Boltzmann equation in PET-MAD, on a structure that the potential relaxed and DFT didn't run on La3Al5O12 garnet, temperature: 300 finished: share of the lattice thermal conductivity that is tunnelling between modes at 300 K by the Boltzmann equation in a learned potential = 11.88 %, share of the heat-carrying phonons' scattering that is by four-phonon collisions at 300 K by the Boltzmann equation in a learned potential = 2.1 %, free path beyond which half of the heat is carried at 300 K by the Boltzmann equation in a learned potential = 201.6 nm, lattice thermal conductivity along a at 300 K by the Boltzmann equation in a learned potential = 7.91 W/(m K), lattice thermal conductivity along b at 300 K by the Boltzmann equation in a learned potential = 7.91 W/(m K), lattice thermal conductivity along c at 300 K by the Boltzmann equation in a learned potential = 7.91 W/(m K)
DFT-r2SCAN run on monoclinic Sc9Ta3Mo8Ge4Si12 [Pm, #6] finished: formation energy = -0.71 eV/atom
r2SCAN+rVV10 run on In6SnS8 [Fm-3m] finished: formation energy = -0.57 eV/atom
DFT-r2SCAN run on (010) monoclinic YMg5Al9C10 surface [Cm, #8] finished: surface energy = 2.36 J/m2
DFT-r2SCAN run on triclinic ordered AgZnGe0.5Si0.5Te3 [P1, #1] finished: magnetic moment = 0.00 μB/atom
Boltzmann equation in the hybrid HSE06 run on monoclinic HfSnO4 [C2/c, #15] finished: share of the lattice thermal conductivity that is tunnelling between modes at 300 K by the Boltzmann equation in HSE06 = 8.34 %, ratio of the best direction's lattice thermal conductivity to the worst's at 300 K by the Boltzmann equation in HSE06 = 1.72, lattice thermal conductivity in its worst direction at 300 K by the Boltzmann equation in HSE06 = 3.95 W/(m K), mean width of the phonons, as a share of their frequency, at 300 K by the Boltzmann equation in HSE06 = 2.67 %, mean lattice thermal conductivity in HSE06 at 300 K = 5.7 W/(m K)
r2SCAN+U run on rhombohedral K2Mn2VO4(AsO4) [R3, #146] finished: calculated least direct gap = 2.74 eV
DFT-r2SCAN run on triclinic SrLaTiTaO4N2 [P1, #1] finished: formation energy = -2.82 eV/atom
DFT-HSE06 run on orthorhombic SrMgPtO4 [Pnma, #62] finished: calculated band gap = 3.08 eV
DFT-r2SCAN run on tetragonal Ni3BeZn2 [P4/mmm, #123] finished: formation energy = -0.32 eV/atom
DFT-r2SCAN run on (332) tetragonal Ta4PtP surface [P4/mcc, #124] finished: work function = 4.32 eV
DFT-HSE06 run on BaSr3Si2O8 [P21] finished: calculated least direct gap = 6.44 eV